Within PET-OMat-S (machine-learned potential), Cu2NiAu3Ag3In6 [R3, no. 146] is found to have a volume of 20 Å³ per atom. Within SevenNet-l3i5 (machine-learned potential), Ta2Nb2Ru [I4/mmm, no. 139] is found to have a volume of 17 Å³ per atom. Cu2VSe3S [Cm, no. 8] was studied in rev-vdW-DF2, where its volume equals 22 Å³ per atom. Within PBEsol, Rb5CuO2Te [P4/mmm, no. 123] is found to have a volume of 32 Å³ per atom. dimagnesium tricarbide [C2/m, no. 12] was studied in mBEEF, where its volume equals 11 Å³ per atom. Within PBEsol, CsRbOsO4 [I-4, no. 82] is found to have a volume of 26 Å³ per atom. Fe6SiGe2 [P-62m, no. 189] was studied in r²SCAN, where its volume equals 12 Å³ per atom. Zn5SSe4 [I-4, no. 82] was studied in PBEsol, where its volume equals 22 Å³ per atom. Within PBEsol, Au3In4Sb2 [Immm] is found to have a volume of 24 Å³ per atom. Within HSE06, Ta6CrGa [Pm-3, no. 200] is found to have a volume of 17 Å³ per atom. BaSr2Au3O6 [C2/m] was studied in PBEsol, where its volume equals 20 Å³ per atom. CaLaInGa [F-43m, no. 216] was studied in PBEsol, where its volume equals 27 Å³ per atom. Ag2C2N2TeS [Pmn21] was studied in PET-MAD-S 1.6 (machine-learned potential), where its volume equals 23 Å³ per atom. NbPdAu7 [Imm2] was studied in PBEsol, where its volume equals 17 Å³ per atom. Within PBEsol, NpFe2Si2 [I4/mmm, no. 139] is found to have a volume of 14 Å³ per atom. Cu3Au5In [Imm2, no. 44] was studied in r2SCAN+rVV10+SOC, where its volume equals 16 Å³ per atom.